DFT results

FeBON in Pmc21 / DFT-r2SCAN / bulk elastic modulus 238 GPa
Y3Al in Pm-3m / DFT-r2SCAN (remark: metallic, and in good metals electrons carry most of the heat) / carrier thermal conductivity at 300 K according to the Wiedemann–Franz law 12 W/m-K / Pugh's ratio B/G 1.51 / longitudinal sound velocity 4.56 km s⁻¹ / vt 2.71 km s⁻¹ / vm 3.00 km s⁻¹ / θ_Debye 295 K / minimum phonon thermal conductivity 0.61 W/m-K
MnGaAlSe4 in I-4 / r2SCAN+rVV10 / Mn 3d PDOS per atom integrated over occupied states 5.3 / mean energy of the filled manganese 3d states measured from the valence band edge -2.52 eV / Ga 4s PDOS per atom integrated over occupied states 1.0 / mean energy of the filled gallium 4s states measured from the valence band edge -7.12 eV / Ga 4p PDOS per atom integrated over occupied states 1.7 / Al 3p PDOS per atom integrated over occupied states 1.7
Li7PuO6 in R3 / DFT-r2SCAN / calculated smallest direct gap 1.32 eV / calculated band gap with SOC 1.31 eV
Mg3Pt in P63/mmc / DFT-r2SCAN / unscreened Drude plasma energy 5.98 eV / minimum unscreened plasma energy over polarizations 5.80 eV / lowest plasmon energy 12.90 eV / plasmonic figure of merit −ε′/ε″ at 633 nm 0.51 / solar absorptivity of the opaque material 30 % / VLT (10 nm film) 32 %
Y3Sn2 in P4/mbm / DFT-r2SCAN / total spin mag. moment incl. SO coupling 0.40 μB per formula unit
EuMgF4 in Cmcm / DFT-r2SCAN / average Bader charge of Eu 1.72 e / average Bader charge of Mg 1.79 e / average Bader charge of F -0.88 e
VPd8 in I4/mmm / DFT-r2SCAN / G 63.7 GPa / Young's modulus E 171 GPa / Poisson's ratio 0.34 / density 11.4 g cm⁻³ / inverse volume compressibility 181 GPa / elastic anisotropy (universal index) 1.2